Compound & Space group & Case & Theory & Remark & Result \\
\hline
SiGe & Pmma, No. 51 & +3% biaxial strain in the (010) plane, other dimensions held & DFT-LDA & - & wavenumber of the lowest-lying optical phonon at the Brillouin zone centre (negative if imaginary) 108.9 cm⁻¹ \\
gamma-TiH & P4$_2$/mmc, No. 131 & +1.2% biaxial strain in the (001) plane & WC & - & wavenumber of the lowest-lying optical phonon at the Brillouin zone centre (negative if imaginary) 193.1 cm⁻¹ \\
MgCd$_4$S$_5$ & R3m, No. 160 & - & MACE-MPA-0 (machine-learned potential) & - & wavenumber of the lowest-lying optical phonon at the Brillouin zone centre (negative if imaginary) 28.08 cm⁻¹ \\
SbSBr & Pnma, No. 62 & +2.25% biaxial strain in the (001) plane, other dimensions held & PBE+D3(BJ) & - & wavenumber of the lowest-lying optical phonon at the Brillouin zone centre (negative if imaginary) 22.05 cm⁻¹; average ε$_∞$ 8.232; n$_∞$ (orientational average) 2.869 \\
InSbSe3 & R3m & -0.75% biaxial strain in the (0001) plane & MACE-MPA-0+D3(BJ) (machine-learned potential) & - & wavenumber of the lowest-lying optical phonon at the Brillouin zone centre (negative if imaginary) 42.63 cm⁻¹ \\
Nb2GeSn & P3m1 & - & PET-OMat-S (machine-learned potential) & - & wavenumber of the lowest-lying optical phonon at the Brillouin zone centre (negative if imaginary) -31.86 cm⁻¹ \\
RuAl$_2$ & I4/mmm, No. 139 & +1% uniaxial strain along [100] & GGA-PBEsol & - & wavenumber of the lowest-lying optical phonon at the Brillouin zone centre (negative if imaginary) 251.0 cm⁻¹ \\
alpha-PbO & P4/nmm & +1.5% biaxial strain in the (001) plane & rev-vdW-DF2 & - & wavenumber of the lowest-lying optical phonon at the Brillouin zone centre (negative if imaginary) 81.44 cm⁻¹ \\
InGa$_3$Se$_2$S$_2$ & P3m1, No. 156 & - & r2SCAN+D4 & - & wavenumber of the lowest-lying optical phonon at the Brillouin zone centre (negative if imaginary) 18.84 cm⁻¹ \\
GeZrO$_4$ & Pmmn, No. 59 & - & MACE-MPA-0 (machine-learned potential) & doubtful: it relaxed to a cell whose proportions differ from the given one's by over 8% & wavenumber of the lowest-lying optical phonon at the Brillouin zone centre (negative if imaginary) -132.3 cm⁻¹ \\
AlBNP & P3m1, No. 156 & -3% biaxial strain in the (0001) plane & GGA-PBE & - & wavenumber of the lowest-lying optical phonon at the Brillouin zone centre (negative if imaginary) 186.2 cm⁻¹ \\
GeSi5 & I-4m2 & -1.5% biaxial strain in the (110) plane, other dimensions held & PET-MAD-S 1.6 (machine-learned potential) & - & wavenumber of the lowest-lying optical phonon at the Brillouin zone centre (negative if imaginary) 119.5 cm⁻¹ \\
Hf2Ru2VN5 & I4/mmm & - & PET-OMat-S (machine-learned potential) & - & wavenumber of the lowest-lying optical phonon at the Brillouin zone centre (negative if imaginary) -183.4 cm⁻¹ \\
NbP & I4$_1$md, No. 109 & -3% uniaxial strain along [110], other dimensions held & PET-OMAD-S (machine-learned potential) & - & wavenumber of the lowest-lying optical phonon at the Brillouin zone centre (negative if imaginary) 175.7 cm⁻¹ \\
BiSbSe$_2$Te & R3m, No. 160 & - & DFT-LDA & - & wavenumber of the lowest-lying optical phonon at the Brillouin zone centre (negative if imaginary) 52.35 cm⁻¹ \\
AgThCuS$_3$ & Cmcm, No. 63 & on the lattice of KThCuS3 & GGA-PBEsol & - & wavenumber of the lowest-lying optical phonon at the Brillouin zone centre (negative if imaginary) 30.30 cm⁻¹ \\